Calculated properties

PBEsol on HSE06 geometries gives a W_Hf center in monoclinic hafnium(IV) oxide in P2_1/c (charge -1, spin 3/2, about C1 symmetry, nucleus: W with 7 O at 2.03 to 2.72 Å, part of the defect and with the most spin) a spin-up minus spin-down electron count in the atom's Voronoi cell of 2.058 electrons.

r2SCAN on HSE06 geometries gives Cr on Si's site in β-Si3N4 in P63/m (charge 0, spin 1, about Cs symmetry, nucleus: Cr with 4 N at 1.79 to 1.84 Å, part of the defect and with the most spin) a spin-up minus spin-down electron count in the atom's Voronoi cell of 1.856 electrons.

DD-PBE0 on HSE06 geometries predicts that an Y_i center in elemental silicon (Si) (charge +2, spin 1/2, about C3v symmetry, nucleus: Si with 4 Si at 2.33 to 2.54 Å and 1 Y at 2.87 Å, 2.87 Å from the atom with the most spin, mean of 3 alike) has a spin-up minus spin-down electron count in the atom's Voronoi cell of 0.072 electrons.

PBEsol on HSE06 geometries predicts that a C_i center in α-quartz silicon(IV) oxide in P3_221 (charge +1, spin 1/2, about C1 symmetry, nucleus: Si with 3 O at 1.58 Å and 1 C at 1.97 Å, 2.69 Å from the atom with the most spin) (remark: a lower, rearranged state exists) has a spin-up minus spin-down electron count in the atom's Voronoi cell of 0.092 electrons.

PBEsol on HSE06 geometries gives a C_Si-V_Si pair in 4H-carborundum (4H polytype, charge -1, spin 3/2, on the hexagonal site of Si and the quasi-cubic site of Si, about Cs symmetry, nucleus: Si with 4 C at 1.87 to 1.92 Å, 1.88 Å from the atom with the most spin, mean of 2 alike) a spin-up minus spin-down electron count in the atom's Voronoi cell of 0.012 electrons.

PBEsol on HSE06 geometries predicts that a C_N-V_O pair in disilicon dinitride oxide (Si2N2O) in Cmc2_1 (charge +2, spin 1/2, about C1 symmetry, nucleus: Si with 1 O at 1.61 Å, 2 N at 1.70 to 1.75 Å and 1 C at 1.80 Å, 1.8 Å from the atom with the most spin) has a spin-up minus spin-down electron count in the atom's Voronoi cell of 0.016 electrons.